DFT results

Crystal & Case & Method & Remark & Ir-O distance in the transition state (breaking bond) [Å] & Magnitude of the transition state's imaginary frequency (rigid slab) [cm-1] & Net Bader charge on the adsorbate in the transition state [e] & Zero-point correction to the forward barrier [eV] \\
\hline
hfac ligand loss from Ir(hfac)(CO)₂* to give Ir(CO)₂* and hfac* on Ir(111) & hfac: hexafluoroacetylacetonate & rev-vdW-DF2 & DFT didn't follow the whole path & 2.31 & 73 & -0.76 & -0.02 \\